compound  symmetry  method  remark  result
intermetallic LaMgPd6  P4/mmm, No. 123  r2SCAN meta-GGA  -  bulk modulus K 127 GPa
gold indium aluminum telluride (Au2InAlTe4)  I-4, No. 82  r2SCAN+rVV10 shifted to the HSE06 gap  -  refractive index at 589 nm (E ⊥ c) 4.41; refractive index for 589 nm light polarised parallel to the c-axis 4.14
Hf3VMn8  P3m1  r2SCAN meta-GGA  -  shear modulus G 91.7 GPa; elastic modulus (E) 204 GPa; Poisson's ratio σ 0.11; theoretical density 9.20 g/cm^3; B 88.0 GPa; universal anisotropy 0.03
rubidium silver neodymium chloride (RbAgNdCl5)  C2/c, No. 15  HSE06 hybrid DFT  4f levels left out  calculated min. direct gap 4.78 eV